{"compound": "a-Si3N4 surface bearing 4.3 NH2 groups and 4.3 NH groups per nm²", "system": "(cyclopentadienyl)tris(dimethylamido)hafnium adsorbed on a full inhibitor layer of CF3COOH (bound by CF3COOH + NH2* → C2O2F3* + NH3; 3.4 per nm²), less one molecule per cell,, 1.16 nm² supercell, gas pressure 10 Pa", "method": "transition-state theory on HSE06-D3(BJ)//r2SCAN+rVV10", "remark": "not checked against measurements; one patch of a glass that a learned potential made; the slab has a lower form; with estimated vibrations", "log10 of the equilibrium site occupancy (fraction of sites) by the intact molecule at 250 °C, neglecting reactions": -7.0}
{"compound": "amorphous SiO2 surface bearing 4.1 OH groups per nm²", "system": "Mo(C6H6)2 adsorbed on a full inhibitor layer of acetic acid (bound by AcOH + OH* → C2H3O2* + H2O; 3.4 per nm²), less one molecule per cell,, 1.45 nm² supercell, gas pressure 10 Pa", "method": "transition-state theory on optB88-vdW//r2SCAN+rVV10", "remark": "not checked against measurements; a structure isn't fully relaxed; one patch of a glass that a learned potential made; the slab has a lower form; with estimated vibrations", "log10 of the equilibrium site occupancy (fraction of sites) by the intact molecule at 250 °C, neglecting reactions": -5.8}
{"compound": "bare (0001) face of ruthenium", "system": "(cyclopentadienyl)tris(dimethylamido)hafnium adsorbed on a full inhibitor layer of bis(dimethylamino)dimethylsilane (bound by SiMe2(NMe2)2 → SiC6H17N2* + ½ H2; 1.9 per nm²), less one molecule per cell,, 1.57 nm² supercell, gas pressure 10 Pa", "method": "transition-state theory on rev-vdW-DF2//r2SCAN+rVV10", "remark": "not checked against measurements; with estimated vibrations", "log10 of the equilibrium site occupancy (fraction of sites) by the intact molecule at 250 °C, neglecting reactions": -4.5}
{"compound": "bare (110) face of tungsten", "system": "trichloro(cyclopentadienyl)hafnium adsorbed on a full inhibitor layer of bis(dimethylamino)dimethylsilane (bound by SiMe2(NMe2)2 → SiC4H12N* + C2H6N*; 1.3 per nm²), 1.48 nm² supercell, gas pressure 10 Pa", "method": "transition-state theory on rev-vdW-DF2//r2SCAN+rVV10", "remark": "not checked against measurements; with estimated vibrations", "log10 of the equilibrium site occupancy (fraction of sites) by the intact molecule at 250 °C, neglecting reactions": -10.2}
{"compound": "clean TiN(100) surface", "system": "tricarbonyl(trimethylenemethane)ruthenium adsorbed on a full inhibitor layer of CF3COOH (bound by CF3COOH → C2O2F3* + ½ H2; 5.6 per nm²), 1.78 nm² supercell, gas pressure 10 Pa", "method": "transition-state theory on r2SCAN+rVV10", "remark": "not checked against measurements; its electronic state is in doubt; with estimated vibrations", "log10 of the equilibrium site occupancy (fraction of sites) by the intact molecule at 250 °C, neglecting reactions": -11.6}
{"compound": "amorphous HfO2 surface bearing 6.7 OH groups per nm²", "system": "MoO2Cl2 adsorbed on a full inhibitor layer of butylphosphonic acid (bound by BuPO3H2 + OH* → PC4H10O3* + H2O; 3.3 per nm²), 1.19 nm² supercell, gas pressure 10 Pa", "method": "transition-state theory on r2SCAN+rVV10", "remark": "not checked against measurements; one patch of a glass that a learned potential made; the reference layer relaxed to a lower form; with estimated vibrations", "log10 of the equilibrium site occupancy (fraction of sites) by the intact molecule at 400 °C, neglecting reactions": -8.5}
{"compound": "amorphous Al2O3 with 7.2 OH per nm²", "system": "bis(ethylbenzene)molybdenum adsorbed on a full inhibitor layer of aniline (bound by aniline + OH* → C6H6N* + H2O; 4.5 per nm²), 1.11 nm² cell, gas at 10 Pa", "method": "transition-state theory on r2SCAN+rVV10", "remark": "not checked against measurements; crowded by its periodic images; one patch of a glass that a learned potential made; the slab has a lower form; with estimated vibrations", "log10 of the equilibrium site occupancy (fraction of sites) by the intact molecule at 250 °C, neglecting reactions": -8.1}
{"compound": "bare Mo(110)", "system": "bis(cyclopentadienyl)dihydridomolybdenum adsorbed on a full inhibitor layer of bis(dimethylamino)dimethylsilane (bound by SiMe2(NMe2)2 → SiC6H17N2* + ½ H2; 2.0 per nm²), less one molecule per cell,, 1.54 nm² cell, gas at 10 Pa", "method": "transition-state theory on rev-vdW-DF2//r2SCAN+rVV10", "remark": "not checked against measurements; with estimated vibrations", "log10 of the equilibrium site occupancy (fraction of sites) by the intact molecule at 250 °C, neglecting reactions": 0.0}
{"compound": "clean (001) surface of C54-type TiSi2", "system": "MoCl5 adsorbed on a full inhibitor layer of acetic acid (bound by AcOH → C2H3O2* + H*; 3.2 per nm²), 1.57 nm² supercell, gas pressure 10 Pa", "method": "transition-state theory on rev-vdW-DF2//r2SCAN+rVV10", "remark": "not checked against measurements; the slab has a lower form; with estimated vibrations", "log10 of the equilibrium site occupancy (fraction of sites) by the intact molecule at 400 °C, neglecting reactions": -4.4}
{"compound": "bare (111) face of platinum", "system": "tetrakis(ethylmethylamido)hafnium adsorbed, 1.07 nm² supercell, gas pressure 10 Pa", "method": "transition-state theory on r2SCAN+rVV10", "remark": "crowded by its periodic images; its electronic state is in doubt", "log10 of the equilibrium site occupancy (fraction of sites) by the intact molecule at 250 °C, neglecting reactions": 0.0}
{"compound": "amorphous Ta2O5 surface bearing 4.7 OH groups per nm²", "system": "tricarbonyl(trimethylenemethane)ruthenium adsorbed, 1.27 nm² supercell, gas pressure 10 Pa", "method": "transition-state theory on ωB97M-V//r2SCAN+rVV10", "remark": "not checked against measurements; one patch of a glass that a learned potential made; the slab has a lower form", "log10 of the equilibrium site occupancy (fraction of sites) by the intact molecule at 250 °C, neglecting reactions": -4.4}
{"compound": "bare Cu(111)", "system": "trichloro(cyclopentadienyl)hafnium adsorbed on a full inhibitor layer of butanethiol (bound by BuSH → C4H9S* + ½ H2; 6.1 per nm²), less one molecule per cell,, 1.48 nm² cell, gas at 10 Pa", "method": "transition-state theory on optB88-vdW//r2SCAN+rVV10", "remark": "not checked against measurements; with estimated vibrations", "log10 of the equilibrium site occupancy (fraction of sites) by the intact molecule at 250 °C, neglecting reactions": -7.4}